Computed values

* hydroxylated α-cristobalite SiO2(101) (single silanols, 4.9 OH/nm²), C atom (in C13H17HfO; bonded to 3 H and O) of the adsorbed product of the step O-H* + Hf(MeCp)2Me(OMe) → O-Hf(MeCp)2(OMe)* + CH4, surface concentration Γ = 0.61 nm⁻²: PBEsol ΔSCF on r2SCAN+rVV10 geometries (remark: not checked against measurements; the product may have lower forms) core-level C 1s binding-energy shift (relative to C bonded to 3 H and O in gaseous Hf(MeCp)2Me(OMe)) 0.22 eV
* Co(CH3CH(CH2)NC(CH3)NCH(CH3)CH3)(iPr-amd) adsorbed on Co(0001), iPr-amd: N,N'-diisopropylacetamidinate: rev-vdW-DF2 (remark: this method missed its lab check) formation energy relative to Co(s), CH4(g), NH3(g) and H2(g) 12.23 eV